With LAK on r2SCAN geometries, we obtain for an O atom (bonded to 2 In and 2 Ga; to 1 In and 2 Ga without the defect; 3.77 Å from the defect) at interstitial H (charge -1; as H on metal; nearest metals Zn at 1.6 Å, Zn at 1.7 Å, In at 3.2 Å, In at 3.2 Å and Ga at 3.3 Å) in amorphous InGaZnO4 (remark: such values missed their lab check; a learned potential made the glass; usually not the lowest form at this charge) an electric quadrupole coupling constant C_Q of the O-17 nucleus of -2.34 MHz.